Calculated properties

formula	space group	case	method	remark	result
m-ZrO2	-	N_O–N_O pair, charge -1, spin 1/2, on the O site with 4 Zr at a mean 2.21 Å and the O site with 4 Zr at a mean 2.21 Å, about Ci symmetry, nucleus: O with 4 Zr at 2.15 to 2.30 Å, 2.79 Å from the atom with the most spin, mean of 2 alike	PBEsol on HSE06 geometries	this charge is never the stable one; the sign means little, as η is near 1	quadrupole coupling eQVzz/h of ¹⁷O 0.66 MHz
rutile GeO2	No. 136	Tc_Ge defect, charge -1, spin 1, about D2h symmetry, nucleus: O with 3 Ge at 1.87 to 1.92 Å, 3.94 Å from the atom with the most spin, mean of 8 alike	r2SCAN on HSE06 geometries	-	quadrupole coupling eQVzz/h of ¹⁷O 7.78 MHz; net spin on the atom (in its Voronoi cell) 0.002 electrons
monoclinic HfO2	P21/c	Nb on Hf's site next to Sn on Hf's site, charge -2, spin 1/2, about C1 symmetry, nucleus: O with 1 Nb at 2.04 Å and 2 Hf at 2.07 to 2.13 Å, 2.04 Å from the atom with the most spin	r2SCAN on HSE06 geometries	-	quadrupole coupling eQVzz/h of ¹⁷O 1.65 MHz; net spin on the atom (in its Voronoi cell) 0.036 electrons
MgO	No. 225	N_O–Li_Mg pair, charge -1, spin 1/2, about C4v symmetry, nucleus: O with 5 Mg at 2.04 to 2.08 Å and 1 Li at 2.17 Å, 3.03 Å from the atom with the most spin, mean of 4 alike	r2SCAN on HSE06 geometries	-	quadrupole coupling eQVzz/h of ¹⁷O 0.44 MHz; net spin on the atom (in its Voronoi cell) 0.017 electrons
α-Al2O3	R-3c	Y on Al's site next to Y on Al's site, charge -1, spin 1/2, about C1 symmetry, nucleus: O with 2 Al at 1.79 to 1.94 Å and 2 Y at 2.08 to 2.18 Å, 2.08 Å from the atom with the most spin	r2SCAN on HSE06 geometries	-	quadrupole coupling eQVzz/h of ¹⁷O -4.32 MHz; net spin on the atom (in its Voronoi cell) 0.062 electrons
rutile TiO2	P42/mnm	Al on Ti's site next to F on O's site, charge +1, spin 1/2, about C1 symmetry, nucleus: O with 2 Ti at 1.90 to 1.99 Å and 1 Al at 1.92 Å, 2.67 Å from the atom with the most spin	DD-PBE0 on HSE06 geometries	the sign means little, as η is near 1	quadrupole coupling eQVzz/h of ¹⁷O 1.71 MHz
rutile SnO2	No. 136	Rh_Sn defect, charge +1, spin 1, about D2h symmetry, nucleus: O with 1 Rh at 1.95 Å and 2 Sn at 2.14 Å, 1.95 Å from the atom with the most spin, mean of 2 alike	DD-PBE0 on HSE06 geometries	the sign means little, as η is near 1	quadrupole coupling eQVzz/h of ¹⁷O 5.95 MHz
ordered Hf0.5Zr0.5O2	No. 7	V_O–Sc_Hf pair, polar orthorhombic phase, Hf and Zr in alternate (001) planes, charge +2, spin 1/2, on the O site with 2 Hf and 1 Zr at a mean 2.11 Å, about C1 symmetry, nucleus: O with 2 Zr at 2.02 to 2.30 Å and 1 Hf at 2.11 Å, 2.54 Å from the atom with the most spin	r2SCAN on HSE06 geometries	the sign means little, as η is near 1	quadrupole coupling eQVzz/h of ¹⁷O 2.06 MHz
alpha-quartz SiO2	No. 154	Re_Si defect, charge +2, spin 1/2, about C2 symmetry, nucleus: O with 1 Si at 1.72 Å and 1 Re at 1.77 Å, 1.77 Å from the atom with the most spin, mean of 2 alike	r2SCAN on HSE06 geometries	-	quadrupole coupling eQVzz/h of ¹⁷O -3.99 MHz; net spin on the atom (in its Voronoi cell) 0.070 electrons
monoclinic Ga2O3	-	Fe_Ga–Al_Ga pair, charge +1, spin 2, on the Ga site with 6 O at a mean 2.00 Å and the Ga site with 6 O at a mean 2.00 Å, about C1 symmetry, nucleus: O with 1 Fe at 1.86 Å, 1 Ga at 1.90 Å and 1 Al at 1.99 Å, 1.86 Å from the atom with the most spin	PBEsol on HSE06 geometries	the ground state is unsure; the sign means little, as η is near 1	quadrupole coupling eQVzz/h of ¹⁷O 4.44 MHz
hexagonal La2O3	-	O_i–Ge_La pair, charge +2, spin 1/2, about C1 symmetry, nucleus: O with 4 La at 2.35 to 2.41 Å and 1 O at 2.57 Å, 2.57 Å from the atom with the most spin	r2SCAN on HSE06 geometries	the sign means little, as η is near 1	quadrupole coupling eQVzz/h of ¹⁷O -0.64 MHz
cubic In2O3	-	Mo_In–Ga_In pair, charge +1, spin 1, on the In site with 6 O at a mean 2.18 Å and the In site with 6 O at a mean 2.19 Å, about C1 symmetry, nucleus: O with 1 Mo at 2.00 Å, 1 Ga at 2.24 Å and 2 In at 2.24 to 2.27 Å, 2.0 Å from the atom with the most spin	DD-PBE0 on HSE06 geometries	the sign means little, as η is near 1	quadrupole coupling eQVzz/h of ¹⁷O 2.62 MHz
hafnon (HfSiO4)	-	V_O–Y_Hf pair, charge 0, spin 1/2, about Cs symmetry, nucleus: O with 1 Si at 1.63 Å and 2 Hf at 2.11 to 2.31 Å, 3.29 Å from the atom with the most spin, mean of 2 alike	DD-PBE0 on HSE06 geometries	this charge is never the stable one; the sign means little, as η is near 1	quadrupole coupling eQVzz/h of ¹⁷O -3.01 MHz
cubic Y2O3	No. 206	Si_Y–N_O pair, charge -1, spin 1/2, on the Y site with 6 O at a mean 2.28 Å, about C1 symmetry, nucleus: O with 1 Si at 1.69 Å and 3 Y at 2.50 to 2.78 Å, 2.62 Å from the atom with the most spin	r2SCAN on HSE06 geometries	this charge is never the stable one	quadrupole coupling eQVzz/h of ¹⁷O -4.00 MHz; net spin on the atom (in its Voronoi cell) 0.048 electrons
zincite (ZnO)	-	Mg_Zn–Ag_Zn pair, charge 0, spin 1/2, about C1 symmetry, nucleus: O with 4 Zn at 1.98 to 2.00 Å, 3.05 Å from the atom with the most spin	r2SCAN on HSE06 geometries	-	quadrupole coupling eQVzz/h of ¹⁷O 0.61 MHz; net spin on the atom (in its Voronoi cell) 0.013 electrons